Computed values

With rev-vdW-DF2, we obtain for a Cp overlayer on the (111) face of molybdenum (slab cell with a surface area of 1.55 nm²) a Φ at 2.6 adsorbates per nm² of 3.56 eV, a layer-averaged Bader charge of the adsorbates at a surface density of 2.6 nm⁻² of -0.91 e, a Φ at 3.9 adsorbates per nm² of 3.51 eV, a layer-averaged Bader charge of the adsorbates at a surface density of 3.9 nm⁻² of -0.69 e, a Φ at 4.5 adsorbates per nm² of 3.80 eV and a layer-averaged Bader charge of the adsorbates at a surface density of 4.5 nm⁻² of -0.84 e. With rev-vdW-DF2//r2SCAN+rVV10, we obtain for initially bare NiSi(010), in the setting Pnma, whose b is the shortest axis, after adsorbing 0.9 Br per nm² (1.13 nm² cell) (remark: the starting surface has a lower form) an electronic work function of 5.03 eV and a change in surface work function compared with the surface before modification of 0.16 eV. Calculations on an adlayer of CH3O on Ru(0001) (1.02 nm² cell) with rev-vdW-DF2 yield a Φ at 5.9 adsorbates per nm² of 3.33 eV, a layer-averaged Bader charge of the adsorbates at a surface density of 5.9 nm⁻² of -0.51 e, a Φ at 6.9 adsorbates per nm² of 3.22 eV, a layer-averaged Bader charge of the adsorbates at a surface density of 6.9 nm⁻² of -0.52 e, a Φ at 7.9 adsorbates per nm² of 3.50 eV and a layer-averaged Bader charge of the adsorbates at a surface density of 7.9 nm⁻² of -0.50 e.